{"compound": "PbSnSSe", "space_group": "R3m", "system": "(11-20) surface, 8.4 Å film", "method": "HSE06@PBE", "calculated band gap [eV]": 1.40}
{"compound": "MnNiP", "space_group": "P-62m", "method": "PBEsol", "lattice constant a [Å]": 5.779, "lattice constant c [Å]": 3.403}
{"compound": "MoCr2Ge6", "space_group": "C222", "method": "MACE-MPA-0 (machine-learned potential)", "formation energy [eV per atom]": 0.01}
{"compound": "AgCuIn4", "space_group": "I422", "system": "(100) surface, 13.5 Å film", "method": "revPBE", "density of states within about 0.2 eV of the Fermi level [states/eV per atom]": 0.403}
{"compound": "MgScGaO4", "space_group": "R3m", "system": "neutral Mg-on-Ga antisite, 28-atom cell", "method": "PBE0", "calculated widest gap near the Fermi level [eV]": 4.248, "calculated gap between filled and empty levels [eV]": 1.157, "net spin moment of the cell [μB]": 1, "largest spin moment on one atom [μB]": 0.483}
{"compound": "Co3NiSiGe", "space_group": "Pm", "method": "PBEsol", "volume [Å³ per atom]": 10.8}
{"compound": "CdSc2S4", "space_group": "I-4", "system": "Zn incorporated on the Sc sublattice (Zn_Sc) (site 2 of 2), 1 in 10", "method": "PBE", "substitution energy [eV]": 4.12}
{"compound": "(111)-oriented cuprite-type silver oxide surface", "system": "10.9 Å film", "method": "r²SCAN", "surface energy [J/m²]": 0.65}
{"compound": "Al3BP4", "space_group": "P-43m", "method": "r²SCAN", "volume [Å³ per atom]": 18.1}
{"compound": "BiSbAs2O10", "space_group": "P-1", "system": "neutral O monovacancy (V_O) (site 2 of 5), 28-atom cell, from the pure elements", "method": "PBEsol", "formation energy [eV]": 1.52}
{"compound": "(110)-oriented NaIn surface", "space_group": "Pm-3m", "system": "13.4 Å film", "method": "PBE", "surface energy [J/m²]": 0.30}
{"compound": "TlAuP2", "space_group": "R3m", "system": "neutral Au monovacancy (V_Au), 28-atom cell", "method": "r²SCAN+rVV10", "density of states within about 0.4 eV of the Fermi level [states/eV per atom]": 0.428}
{"compound": "TlTiPSe5", "space_group": "C2/m", "method": "AM05", "formation energy [eV per atom]": -0.59}
{"compound": "V2NbWO8", "space_group": "Imm2", "method": "PBE", "magnetic moment [μB per atom]": 0.37}
{"compound": "(110)-oriented FePt2Ni surface", "space_group": "Pmmm", "system": "6.5 Å film", "method": "PBEsol", "work function [eV]": 5.32}
{"compound": "(110)-oriented zinc blende Si0.5Ge0.5 surface", "space_group": "F-43m", "system": "9.8 Å film, hydrogen-capped", "method": "PBE", "remark": "doubtful: it includes the strain energy of another functional's geometry", "surface energy relative to the bulk and H2 molecules [J/m²]": 0.229}
{"compound": "CsKS", "space_group": "F-43m", "system": "(110) surface, 13.7 Å film", "method": "r²SCAN", "remark": "doubtful: it includes the strain energy of another functional's geometry", "surface energy [J/m²]": 0.20}
{"compound": "FeCo2Ni3Pd2", "space_group": "Pm", "method": "MACE-MPA-0 (machine-learned potential)", "formation energy [eV per atom]": 0.04}
{"compound": "Nb2O5 (niobium pentoxide)", "space_group": "Pmmn", "system": "(100)-oriented surface, 9.5 Å film", "measured": "Nb2O5 (phase not stated): electron affinity 4.25 eV", "method": "PBE", "electron affinity [eV]": 4.52}
{"compound": "(010)-oriented PtPdGeSi surface", "space_group": "P21/m", "system": "5.4 Å film", "method": "PBE", "remark": "doubtful: it includes the strain energy of another functional's geometry", "surface energy [J/m²]": 1.22}
{"compound": "CuAu-ordered GaAs0.5P0.5", "method": "PET-OMAD-S (machine-learned potential)", "shear modulus (Hill average) [GPa]": 40.87, "Young's modulus (Hill average) [GPa]": 103.0, "energy of mixing from GaP and GaAs in the F-43m structure [meV/atom]": 6.080, "Poisson's ratio (Hill average)": 0.260, "longitudinal speed of sound in a polycrystal [km/s]": 5.139, "transverse speed of sound in a polycrystal [km/s]": 2.928}
{"compound": "PdNi", "space_group": "R-3m", "system": "(11-20) surface, 9.3 Å film", "method": "SevenNet-0 (machine-learned potential)", "surface energy [J/m²]": 1.59}
{"compound": "YScInN3", "space_group": "P3m1", "method": "PBEsol", "lowest optical phonon at the zone centre (negative if imaginary) [cm⁻¹]": 104.2, "mean electronic relative permittivity": 9.394}
{"compound": "W", "space_group": "Im-3m", "system": "(110) surface, 11.2 Å film", "measured": "work function 5.25 eV (bcc, single crystal, (110) face, field emission retarding potential)", "method": "PW91", "work function [eV]": 4.86}
{"compound": "Mg2SiGeO6", "space_group": "Cm", "method": "PBE", "lattice constant a [Å]": 11.03, "lattice constant b [Å]": 2.911, "lattice constant c [Å]": 6.438}
{"compound": "Hf3C2N", "space_group": "Immm", "method": "PBE", "remark": "doubtful: it includes the strain energy of another functional's geometry", "formation energy [eV per atom]": -1.32}
{"compound": "(11-20)-oriented h-scandium nitride surface", "system": "5.5 Å film", "method": "PBE", "surface energy [J/m²]": 1.41}
{"compound": "(11-20)-oriented ordered InP0.5Sb0.5 surface", "space_group": "R3m", "system": "6.6 Å film", "method": "PBEsol", "mean distance to the nearest neighbour [Å]": 2.609, "distance between the film's outermost nuclei [Å]": 5.206, "shortest distance between two atoms [Å]": 2.514}
{"compound": "(11-20)-oriented ordered Mg0.75Hg0.25S0.25Te0.75 surface", "space_group": "P3m1", "system": "8.9 Å film", "method": "PBEsol", "ionization energy [eV]": 5.49}
{"compound": "Ga5AlAs6", "space_group": "Pm", "system": "neutral Ga vacancy (site 1 of 5), 24-atom cell, from the pure elements", "method": "PBEsol", "remark": "doubtful", "formation energy [eV]": 3.16}
{"compound": "NbTi3O8", "space_group": "P2/m", "method": "PBE", "lattice constant a [Å]": 4.705, "lattice constant b [Å]": 2.983, "lattice constant c [Å]": 9.420}
{"compound": "BiGaTa2Se8", "space_group": "P2", "system": "sheet, 2 layers", "method": "PBE+D3(BJ)", "mean distance to the nearest neighbour [Å]": 2.498, "height between the outermost atoms [Å]": 9.261, "mean spacing of the layers [Å]": 5.950}